{"formula": "Hf1 Rh6 Y5", "sg": "Immm", "xc": "r²SCAN", "states at Fermi level with spin-orbit coupling [per eV per atom]": 0.52, "cohesive energy with spin-orbit coupling [eV/atom]": 5.71}